DFT results

- Ag2HgO2 in P43212, interstitial H: r²SCAN, against HSE06's band edges acceptor level of interstitial hydrogen above the valence-band maximum 1.38 eV